Calculations on CaPd3Sn2 [P6/mmm] with r2SCAN meta-GGA yield a Ca 3d PDOS at E_F (states/eV/Ca atom) of 0.45, a Pd 4d PDOS at E_F (states/eV/Pd atom) of 0.20, a Sn 5s PDOS at E_F (states/eV/Sn atom) of 0.071 and a Sn 5p PDOS at E_F (states/eV/Sn atom) of 0.41.
Calculations on tetragonal Mg4Au5Sb [P4/mmm, No. 123] with r2SCAN meta-GGA yield an Au 5d PDOS at E_F (states/eV/Au atom) of 0.048, a Sb 5s PDOS at E_F (states/eV/Sb atom) of 0.045 and a Sb 5p PDOS at E_F (states/eV/Sb atom) of 0.48.
With r2SCAN meta-GGA, we obtain for PdCu3N [Pm-3m] a Pd 4d PDOS at E_F (states/eV/Pd atom) of 0.054, a Cu 3d PDOS at E_F (states/eV/Cu atom) of 0.033 and a N 2p PDOS at E_F (states/eV/N atom) of 0.044.
With r2SCAN meta-GGA, we obtain for tetragonal Co3Ni12Pt [P4/mmm, No. 123] a Co 3d PDOS at E_F (states/eV/Co atom) of 1.05, a Ni 3d PDOS at E_F (states/eV/Ni atom) of 1.02 and a Pt 5d PDOS at E_F (states/eV/Pt atom) of 0.53.
With r2SCAN meta-GGA, we obtain for tetragonal CaAg2Ge [P4/nmm, No. 129] a Ca 3d PDOS at E_F (states/eV/Ca atom) of 0.032, an Ag 4d PDOS at E_F (states/eV/Ag atom) of 0.015, a Ge 4s PDOS at E_F (states/eV/Ge atom) of 0.001 and a Ge 4p PDOS at E_F (states/eV/Ge atom) of 0.17.
Calculations on monoclinic Ni5Ga [C2/m, No. 12] with r2SCAN meta-GGA yield a Ni 3d PDOS at E_F (states/eV/Ni atom) of 0.94, a Ga 4s PDOS at E_F (states/eV/Ga atom) of 0.081 and a Ga 4p PDOS at E_F (states/eV/Ga atom) of 0.18.
With r2SCAN meta-GGA, we obtain for tetragonal LaMg4Zn2 [P42/mnm, No. 136] a La 5d PDOS at E_F (states/eV/La atom) of 1.43, a La 4f PDOS at E_F (states/eV/La atom) of 0.077 and a Zn 3d PDOS at E_F (states/eV/Zn atom) of 0.005.
With r2SCAN meta-GGA, we obtain for Gd2IrAl4Ge2 [I4/mmm] a Gd 5d PDOS at E_F (states/eV/Gd atom) of 0.45, a Gd 4f PDOS at E_F (states/eV/Gd atom) of 0.032, an Ir 5d PDOS at E_F (states/eV/Ir atom) of 0.13, an Al 3p PDOS at E_F (states/eV/Al atom) of 0.095, a Ge 4s PDOS at E_F (states/eV/Ge atom) of 0.007 and a Ge 4p PDOS at E_F (states/eV/Ge atom) of 0.14.
With r2SCAN meta-GGA, we obtain for tetragonal Y2Cu2Ag [P4/mbm, No. 127] an Y 4d PDOS at E_F (states/eV/Y atom) of 1.36, a Cu 3d PDOS at E_F (states/eV/Cu atom) of 0.080 and an Ag 4d PDOS at E_F (states/eV/Ag atom) of 0.042.
Calculations on cubic Ho3Ni6Si2 [Im-3m, No. 229] with r2SCAN meta-GGA yield a Ho 5d PDOS at E_F (states/eV/Ho atom) of 0.18, a Ni 3d PDOS at E_F (states/eV/Ni atom) of 0.25 and a Si 3p PDOS at E_F (states/eV/Si atom) of 0.25.
Calculations on monoclinic TmScIn2Te4 [P2/m, No. 10] with r2SCAN+rVV10 yield a Tm 5d PDOS at E_F (states/eV/Tm atom) of 0.12, a Sc 3d PDOS at E_F (states/eV/Sc atom) of 0.33, an In 5s PDOS at E_F (states/eV/In atom) of 0.007, an In 5p PDOS at E_F (states/eV/In atom) of 0.006, a Te 5s PDOS at E_F (states/eV/Te atom) of 0.001 and a Te 5p PDOS at E_F (states/eV/Te atom) of 0.013.
With r2SCAN meta-GGA, we obtain for YSc2 [R-3m] an Y 4d PDOS at E_F (states/eV/Y atom) of 0.69 and a Sc 3d PDOS at E_F (states/eV/Sc atom) of 0.69.